Calculated properties

Task: estimate the result of a mean-field microkinetic model on r²SCAN+rVV10//rev-vdW-DF2 (worse than guessing on published processes) for the Ir-on-Ir(100) thermal ALD recipe with the dosing order (MeCp)Ir(1,5-COD) → H2O (doses: 10 Pa for 2 s then 100 Pa for 10 s, with 5 s purges, cod: 1,5-cyclooctadiene) (remark: this model missed its lab check; the model has no sink for the precursor's carbon, so any that stays limits growth; self-limited growth).
Answer: net Ir growth per cycle (300 °C) 1.6 atoms/nm² and net Ir growth per cycle (400 °C) 1.5 atoms/nm²

Q: What does r2SCAN meta-GGA give for an H atom (neighbours Ga at 1.61 Å (which has 3 O), Zn at 2.16 Å (4 O), In at 2.26 Å (5 O); nearest O at 2.42 and 2.67 Å) at an O vacancy holding one H (charge 0; as H on metal; the missing O was bonded to 1 In, 2 Ga and 1 Zn; nearest metals Ga at 1.8 Å, Zn at 2.1 Å, In at 2.3 Å, Ga at 2.4 Å and In at 3.3 Å) in a-InGaZnO4 (remark: not checked against measurements; a learned potential made the glass; it may ionize in a larger cell; this form is never the stable one in HSE06)?
A: The isotropic ¹H hyperfine coupling is 7.8 MHz, the principal ¹H hyperfine value (smallest in size) is 7.1 MHz, the principal ¹H hyperfine value (middle in size) is 7.5 MHz and the principal ¹H hyperfine value (largest in size) is 8.8 MHz.

Q: What does r²SCAN+rVV10 give for the reaction OH(surface) + 1/2 F2(g) → F(surface) + 1/2 O2(g) + 1/2 H2(g) on hydroxylated MgO(111), with 13.1 bridging OH per nm², after replacing 1.1 OH per nm² by F (0.92 nm² cell) (remark: not checked against measurements)?
A: The mean reaction energy (from zero up to this coverage) is -1.26 eV.

Task: estimate the HSE06 hybrid DFT result for an N vacancy near the pseudomorphic Al0.5Ga0.5N/GaN(0001) interface (1.5 Å into the Al0.5Ga0.5N from interface 2, the N face, (000-1), of GaN against Al0.5Ga0.5N, at a site bonded to 2 Al + 2 Ga) (remark: one site in one model; a metastable level; this method missed its lab check).
Answer: transition level above valence band of Al0.5Ga0.5N (+2/+1) 0.76 eV and transition level below conduction band of Al0.5Ga0.5N (+2/+1) 3.39 eV

Q: What does HSE06 hybrid DFT give for N(O)–La(Zr) in HfZrO4 (HZO) (Pc) (polar orthorhombic phase, Hf and Zr in alternate (001) planes, charge +1, spin 1/2, on the O site with 2 Hf and 2 Zr at a mean 2.19 Å, about C1 symmetry, nucleus: N with 1 O at 1.35 Å, 1 Hf at 2.14 Å, 1 Zr at 2.17 Å and 1 La at 2.67 Å, part of the defect and with the most spin)?
A: The net p spin on the atom (in its PAW sphere) is 0.451 electrons.

Q: What does HSE06 hybrid DFT give for the point defect Ga(Si) in 3C-silicon carbide (3C polytype, charge 0, spin 1/2, about C3v symmetry, nucleus: C with 4 Si at 1.88 to 1.89 Å, 6.31 Å from the atom with the most spin, mean of 3 alike)?
A: The principal ¹³C hyperfine value (smallest in size) is 0.39 MHz, the principal ¹³C hyperfine value (middle in size) is 0.42 MHz, the principal ¹³C hyperfine value (largest in size) is 5.70 MHz and the core-polarization part of the isotropic ¹³C hyperfine coupling is -1.95 MHz.

Q: What does rev-vdW-DF2 give for Al(CH3) adsorbed on Al-terminated Al3Ti(110) precovered with 5.7 Al(CH3) per nm² (1.4 nm² cell) (remark: this method missed its lab check on clean surfaces; the layer has a lower arrangement that the search missed; the search may have missed a lower arrangement of the layer)?
A: The formation energy (against Al(s), CH4(g) and H2(g)) is 0.24 eV and the change in adsorption energy from the clean surface (positive if weaker) is 0.23 eV.

Task: estimate the PBEsol ΔSCF on r²SCAN+rVV10 geometries result for a C atom (in C6H18N3Si; bonded to 3 H and N; 3.9 Å above the adsorbate-free surface's top heavy atom) of reacted SiH(NMe2)3 (split into C6H18N3Si (on Ta) and H (on Ta)) on bare Ta(110) (coverage 0.81 per nm²) (remark: not checked against measurements; other products may be lower).
Answer: core-level C 1s binding-energy shift (relative to C bonded to 3 H and N in gaseous SiH(NMe2)3, after adding the adsorbate-free surface's work function) -0.61 eV

Q: What does r2SCAN meta-GGA give for a free-standing (0001) slab, 2.08 nm thick, of trigonal Al3Pt2 (P-3m1) (20 atomic layers, both faces Al-terminated and cut 0.97 Å above the next Pt layer) (remark: not checked against measurements)?
A: The excess energy over the bulk crystal (0 K) is 0.155 eV/atom and the excess energy per nominal surface area (0 K) is 1.62 J/m².

Q: What does LAK ΔSCF on r²SCAN geometries give for a random atom in amorphous indium-gallium oxide (1:1 In:Ga) (defect-free) (remark: not checked against measurements; a learned potential made the glass)?
A: The core-level Ga 2p binding-energy shift (relative to its element's mean in the defect-free film, mean over 16 sites) is -0.04 eV, the core-level Ga 2p binding-energy shift (relative to its element's mean in the defect-free film, lowest of 16 sites) is -0.38 eV, the core-level Ga 2p binding-energy shift (relative to its element's mean in the defect-free film, highest of 16 sites) is 0.30 eV, the scatter (1σ) of the core-level Ga 2p binding-energy shift (over 16 sites) is 0.22 eV, the core-level Ga 2p binding-energy shift (relative to its element's mean in the defect-free film, mean over the 9 sites where it's bonded to 4 O) is 0.05 eV and the core-level Ga 2p binding-energy shift (relative to its element's mean in the defect-free film, mean over the 6 sites where it's bonded to 5 O) is -0.13 eV.

Task: estimate the r²SCAN+rVV10 result for an adatom of Cr on free-standing monolayer 1T-SnS2 (remark: the adatom has sunk in, nearly as a split interstitial; such values missed their lab check).
Answer: transition level above valence band (+1/0) 1.05 eV, transition level below conduction band (+1/0) 0.90 eV and transition level relative to the vacuum level (+1/0) -6.06 eV

Task: estimate the r²SCAN+rVV10 result for a Cl atom (in Cl4Ta; bonded to Ta, and to Hf of the surface) of the adsorbed product of the step O-H* + TaCl5 → O-TaCl4* + HCl on amorphous HfO2 with a surface OH density of 6.7 nm⁻² (coverage 0.84 per nm²) (remark: one small patch, and a learned potential made the glass; the product may have lower forms).
Answer: bond length Cl-Ta 2.44 Å, bond length Cl-Hf (to the surface) 2.81 Å and height above the adsorbate-free surface's top heavy atom -0.5 Å